DFT results

With r2SCAN, we obtain for Ti₂Si₂SbAs (space group P4mm, #99) a volume of 16.9 Å³/atom.

Calculations on Sn2Nb2O7 (space group P-1) with r2SCAN+rVV10 yield a shear modulus of 46 GPa and a Young's modulus of 114 GPa.